Simulation summary

crystal  space group  system  theory  remark  result
the gas-phase dissociation Ti(SiH3)(NMe2)3 → Ti(NMe2)3 + SiH3  -  -  B2GP-PLYP-D3(BJ)//ωB97X-D3(BJ)  not checked against measurements  bond dissociation energy (BDE) at 0 K 2.71 eV
antipolar Pbca-Hf$_{0.5}$Zr$_{0.5}$O$_{2}$ with 12.5% of the host cations replaced by cerium  -  lattice-matched to the polar phase's (001) plane under +2% biaxial strain, own minimum-energy orientation, cation disorder from a single Hf$_{14}$Zr$_{14}$Ce$_{4}$O$_{64}$ SQS  r2SCAN+rVV10  -  V per cation 34.96 Å3; average in-plane normal stress, (σ$_{1}$ + σ$_{2}$)/2, tension positive 7.1 GPa
amorphous indium-zinc oxide (2:1 In:Zn)  -  O atom (bonded to 1 In and 3 Zn; 3.56 Å from the defect) at interstitial H (charge -1; as H on metal; nearest metals Zn at 1.7 Å, In at 1.9 Å, Zn at 2.8 Å, Zn at 3.0 Å and Zn at 3.4 Å)  HSE06 on r2SCAN geometries  such values missed their lab check; a learned potential made the glass; usually not the lowest form at this charge; includes a lasting rearrangement of the glass  nuclear quadrupole coupling constant C_Q of ¹⁷O 3.34 MHz
CuAl2  I4/mcm  free-standing 1.1 nm thick (100) film, 11 atomic layers, both faces Al-terminated and cut 1.09 Å above the next Al layer, with 3.5 O atoms/nm² adsorbed in an ordered layer on the top face  PBEsol on rescaled r2SCAN geometries  partly reconstructed from the ideal cut  N(E$_{F}$) per atom of the conductor 0.288 states/(eV atom)
SiO$_{2}$ (amorphous, OH surface density 4.1/nm²)  -  etch step (*O)Si(OH)3 + H2O(g) + H2O(g) → *OH + H2O(g) + Si(OH)4(g) (H2O breaking the last Si-O back bond, with a second H2O as the proton's relay; once the site has reacted with 2 H2O), initial d(Si-O) = 1.62, 1.63, 1.63, 1.63 Å at the reacting Si, 1.63 Å bond broken, cell area 1.45 nm²  transition-state theory on HSE06-D3(BJ)//r2SCAN+rVV10  r2SCAN+rVV10 missed its lab check on barriers; one patch of a glass that a learned potential made; one site of one small amorphous model; the products lie above the transition state; the saddle may be that of another motion; the surface is metastable, as it has a lower form  log10 k (k in s⁻¹, reaction from the adsorbed state, 25 °C) -19.3; log10 k (k in s⁻¹, reaction from the adsorbed state, 250 °C) -6.2; log10 k (k in s⁻¹, reaction from the adsorbed state, 600 °C) 0.8
hydroxylated monoclinic HfO$_{2}$($\bar{1}$11) surface (2.3 terminal OH/nm², 2.3 bridging OH/nm²)  -  C atom (in C3NiO3; bonded to O and Ni, and to Hf of the surface) of the adsorbed product of the step Ni(CO)4 → Ni(CO)3* + CO, coverage = 0.76/nm2  r2SCAN ΔSCF on r2SCAN+rVV10 geometries  its lab check passed, but had no case like this; the product may have lower forms; less sure, as electrons probably drifted into a level that the hole pulls down  binding energy E$_{b}$ of the carbon 1s level with respect to the vacuum level of the surface without adsorbates (calibrated to one measured line) 292.30 eV
gas-phase dissociation Pt(CO)2(NCMe) → Pt(CO)2 + MeCN  -  NCMe: acetonitrile  CCSD(T)//ωB97X-D3(BJ)  not checked against measurements  bond dissociation energy (BDE) at 0 K 0.33 eV
amorphous indium-zinc oxide (1:3 In:Zn)  -  O atom (bonded to 1 In and 3 Zn; 3.63 Å from the defect) at an O vacancy (charge 0; the missing O was bonded to 2 In and 1 Zn; nearest metals Zn at 1.2 Å, In at 1.9 Å, In at 2.1 Å, Zn at 3.2 Å and Zn at 3.4 Å)  r2SCAN  not checked against measurements; a learned potential made the glass; with the core hole its sign may differ  O 1s binding energy shift in the initial-state approximation, relative to the O mean in the pristine film 0.20 eV; initial-state O 1s core-level binding energy shift relative to the same atom in the defect-free structure -0.05 eV
O_i in a-Ga-Zn-O (Ga:Zn = 2:1)  -  site-averaged  HSE06 + transition-state theory with r2SCAN prefactors  a learned potential made the glass; not checked against measurements; it may sooner change its charge at most sites; a lower hop is often missed  lg of the lowest-barrier O-O bond exchange rate to another O pair in s⁻¹, charge 0, at 100 °C -5.7; lg of the lowest-barrier O-O bond exchange rate to another O pair in s⁻¹, charge 0, at 250 °C -0.3; lg of the lowest-barrier O-O bond exchange rate to another O pair in s⁻¹, charge 0, at 400 °C 2.6
bare Cu(111) surface  -  intact adsorbed HO2, coverage = 1.14/nm2  r2SCAN on r2SCAN+rVV10 geometries  at best metastable, as a reacted form is lower  work function Φ of the adsorbate/substrate system 4.65 eV
protonolysis reaction Rh(CH$_{2}$CHCH$_{2}$)(CO)$_{2}$(g) + HBr(g) → RhBr(CO)$_{2}$(g) + CH$_{3}$CHCH$_{2}$(g)  -  -  CCSD(T)//ωB97X-D3(BJ)  the same calculation in ωB97M-V missed its lab check on activation energies; its basis overbinds saddles with such heavy atoms, so the barrier is probably too low  298 K activation enthalpy for the singlet channel measured from the separated-reactant asymptote 41.1 kJ mol⁻¹
wurtzite AlN  P63mc  C on N's site next to a vacancy of Al, net spin 0 μB at charge 0 and 1 μB at charge -1, in a metastable form at charge -1  HISS  it has rearranged away from the named sites; one charge is never the lowest (negative U); the same atoms are lower as another defect; such values missed their lab check  Franck–Condon shift d$_{FC}$ in charge state 0, from the geometry of charge state -1 1.06 eV; electron–phonon coupling strength (Huang–Rhys factor) in charge state 0, from the geometry of charge state -1 13; effective phonon energy ħΩ in charge state 0, along the 0/-1 configuration coordinate 76 meV; Franck–Condon shift d$_{FC}$ in charge state -1, from the geometry of charge state 0 1.01 eV; electron–phonon coupling strength (Huang–Rhys factor) in charge state -1, from the geometry of charge state 0 13; effective phonon energy ħΩ in charge state -1, along the 0/-1 configuration coordinate 73 meV